| Compound | System | Functional | Remark | Molecular desorption activation energy from the local Arrhenius slope at 250 °C [eV] | log10 of the first-order rate constant for molecular desorption in s⁻¹ at 150 °C | log10 of the first-order rate constant for molecular desorption in s⁻¹ at 250 °C | log10 of the first-order rate constant for molecular desorption in s⁻¹ at 350 °C |
|---|---|---|---|---|---|---|---|
| dried amorphous SiO2, with strained, exposed Si and 1.4 free OH per nm² | HfCl4 adsorbed on a full inhibitor layer of aniline (bound by aniline → C6H6N* + H*; 1.4 per nm²), less one molecule per cell,, 1.45 nm² cell | transition-state theory on optB88-vdW//r2SCAN+rVV10 | not checked against measurements; one patch of a glass that a learned potential made; the slab has a lower form; with estimated vibrations | 1.29 | 2.1 | 5.1 | 7.1 |